RhSn [#198], (001) surface, 5.1 Å thick film by DFT (LDA) → density of states within about 0.2 eV of the Fermi level 0.563 states/eV per atom
CdI2-type titanium(IV) telluride, 2D slab, 3-layer slab by vdW-DF-cx → density of states within about 0.2 eV of the Fermi level 0.483 states/eV per atom
Ni2GeSi [Pmm2], (110) surface, 9.1 Å film by DFT-PBE → density of states within about 0.2 eV of the Fermi level 0.287 states/eV per atom
rock-salt SnAs [Fm-3m], (001) surface, 11.4 Å film by DFT-PBEsol (remark: doubtful) → density of states within about 0.2 eV of the Fermi level 0.463 states/eV per atom
V2AlC MAX phase [P63/mmc], (10-10) surface, 10.1 Å film by DFT-PBE → density of states within about 0.2 eV of the Fermi level 0.802 states/eV per atom
corundum-type dititanium trioxide, (0001) surface, 6.9 Å thick film by DFT-PBEsol → density of states within about 0.2 eV of the Fermi level 1.207 states/eV per atom
FeNiB2 [#31], (100) surface, 6.1 Å thick film by DFT (LDA) (remark: doubtful) → density of states within about 0.2 eV of the Fermi level 0.529 states/eV per atom
IrO2 [P42/mnm], (110) surface, 6.4 Å film by RPBE → density of states within about 0.2 eV of the Fermi level 0.657 states/eV per atom
ZnSiSb2 [#160], (11-20) surface, 10.7 Å thick film by DFT-PBEsol (remark: doubtful) → density of states within about 0.2 eV of the Fermi level 0.214 states/eV per atom
Co3Cu3Al2 [#166], (10-10) surface, 5.8 Å thick film by DFT-PBEsol → density of states within about 0.2 eV of the Fermi level 0.928 states/eV per atom, spin polarisation near the Fermi level -56.24 %, largest spin moment on one atom 1.485 μB
PtNiSi2 [#26], (010) surface, 17.6 Å thick film by DFT-r2SCAN → density of states within about 0.2 eV of the Fermi level 0.416 states/eV per atom
Mn2RuPtP2 [#31], (100) surface, 3.6 Å thick film by DFT-PBEsol → density of states within about 0.2 eV of the Fermi level 0.738 states/eV per atom, spin polarisation near the Fermi level -5.44 %, largest spin moment on one atom 3.579 μB